optB86b-vdW on r²SCAN geometries run on AuAl2 (space group Fm-3m, cubic), Fe replacing Au (Fe_{Au}), chemical potentials bounded by the elemental phases or spontaneous vacancy formation, competing compounds not considered (remark: not checked against measurements) finished: heat of solution of bulk iron at the Au-rich limit = 1.13 eV, heat of solution of bulk iron at the Al-rich limit = -0.19 eV
r2SCAN meta-GGA run on near-interface O vacancy complexed with 2 H atoms at HfO2/Si(001), 2.7 Å into amorphous HfO2 from interface 1, the upper Si(001) face against HfO2 (remark: one site in one model; one charge is only metastable; the passivant doesn't stay bonded at the defect; the same calculation in HSE06 missed its lab check) finished: energy of the +4/+2 charge transition level above the valence-band maximum of silicon = -0.30 eV
r2SCAN meta-GGA run on non-crystalline Ga-Zn oxide of metal composition Ga:Zn = 1:2, O atom (bonded to 1 Ga and 3 Zn at 1.86 to 2.06 Å), defect-free quenched configuration #3 (remark: such values missed their lab check; a learned potential made the glass) finished: C_Q (e²qQ/h) of ¹⁷O = -2.72 MHz, quadrupole asymmetry parameter η = 0.26
rev-vdW-DF2//r²SCAN+rVV10 run on GaN(0001) with F at three quarters of a monolayer relative to the top Ga layer, ligand transfer F* + SiCl4 → Cl* + SiFCl3, which hands Cl to a top Ga atom (originally bonded to 3 N and 3 F), lateral cell area of 1.40 nm² (remark: not checked against measurements; the polar slab has an unscreened field) finished: pre-reaction adsorption energy, negative for a bound state = -0.67 eV, overall reaction energy for the lowest-energy surface structure found, separated reactants to separated products = -0.95 eV
RPBE//rev-vdW-DF2 run on the reaction (CH3)2NNH2* → CH3N(CH2)NH2* + H* on Ir(111) precovered with 7.8 CO per nm², 1.03 nm² cell (remark: the layer rearranges into a higher form than its reference, and a lower one may exist; the reactant is unbound in this method, so this means little) finished: intrinsic activation energy of the surface step, from the adsorbed reactant = 1.31 eV
HSE06 on r²SCAN geometries run on amorphous InGaZnO_x (In/Ga/Zn molar ratio 1/1/2), Zn atom (bonded to 4 O; 3.07 Å from the defect) at interstitial H (charge +1; as a hydroxyl; nearest metals Zn at 2.5 Å, Zn at 2.5 Å, In at 2.7 Å, In at 2.7 Å and In at 2.7 Å) (remark: such values missed their lab check; a learned potential made the glass; includes a lasting rearrangement of the glass) finished: nuclear quadrupole coupling constant C_Q of ⁶⁷Zn = 45.0 MHz
HSE06-D3(BJ)//r²SCAN+rVV10 run on Si0.5Ge0.5(100)(2×1) with two H per dimer (one on each atom), etch step (*Ge)(*Si)(*SiH)GeH + H2O2(g) → (*Ge)(*Si)GeH(OH) + *SiH(OH) (H2O2 breaking the Ge-Si dimer bond), Ge site, starting neighbours H 1.54 Å, Si 2.40 Å, Si 2.46 Å, Ge 2.44 Å, the 2.46 Å bond breaks, 1.22 nm² surface cell (remark: not checked against measurements; one random arrangement of the alloy) finished: relative energy of the product (separated reactants = 0) = -4.55 eV
harmonic transition-state theory on RPBE//rev-vdW-DF2 run on the reaction Rh(Me-amd)(CO)2* → Rh(CH3NC(CH3)NCH2)(CO)2* + H* on Rh(111) precovered with 23.5 B per nm², 1.57 nm² cell, Me-amd: N,N'-dimethylacetamidinate (remark: the surface itself rearranges; an adsorbed state may be short-lived; the layer has a lower arrangement that the search missed; the search may have missed a lower arrangement of the layer) finished: decadic logarithm of the forward rate coefficient in s⁻¹ at 200 °C = 7.9, decadic logarithm of the forward rate coefficient in s⁻¹ at 300 °C = 8.7, decadic logarithm of the forward rate coefficient in s⁻¹ at 400 °C = 9.3
rev-vdW-DF2//r²SCAN+rVV10 run on SrF2 (111), reaction Sr* + 2 F* + iPrOH(g) → Sr vacancy + SrF(OiPr)(g) + HF(g) at a top Sr atom (originally bonded to 7 F), lateral cell area of 1.29 nm² (remark: r2SCAN+rVV10 missed its lab check on which materials etch) finished: overall reaction energy per removed atom = 6.90 eV
LAK on r²SCAN geometries run on AlAs (F-43m) with Sn on 3.12% of the Al sites (6.8×10²⁰ cm⁻³), periodic array of neutral dopants, at the undoped r2SCAN lattice, no spin-orbit coupling (remark: not checked against measurements; its carriers are neither clearly free nor bound) finished: doping-induced valence band edge shift (aligned at the host cores) = -0.030 eV, spectral weight PKm(k) of the valence band edge state = 99 %, Sn character at the top of the valence band = 1.2 %, VBM exchange splitting ΔEex (minority − majority) = 0.003 eV, EC(doped) − EC(undoped) with the host cores aligned = -0.044 eV, unfolded spectral weight of the conduction band minimum = 99 %
harmonic transition-state theory on RPBE//rev-vdW-DF2 run on the reaction Al(N(CH3)2)3* → Al(N(CH3)2)2* + N(CH3)2* on Al-terminated RuAl(100) precovered with 1.9 (EtCp) per nm², 1.61 nm² cell (remark: the layer has a lower arrangement that the search missed; the layer rearranges into a higher form than its reference, and a lower one may exist; the search may have missed a lower arrangement of the layer; may be too fast, as any rise to the separated fragments isn't counted) finished: log₁₀ of the reaction probability per gas-surface collision at 300 °C, without blocking by the layer = -22.4
RPBE//r²SCAN+rVV10 run on H-terminated Si(100)-(2×1) with one H per dimer atom, reaction Si-H* + SiH2(NMe2)2 → Si-SiH2(NMe2)* + HNMe2 (ligand exchange on a hydrogen-ended surface), periodic cell with a 1.18 nm² cross section (remark: not checked against measurements; a higher saddle may lie on the way) finished: intrinsic activation energy (adsorbed state to transition state) = 0.80 eV, transition-state energy relative to the separated reactants = 1.30 eV, barrier for the reverse step from an intermediate = 0.19 eV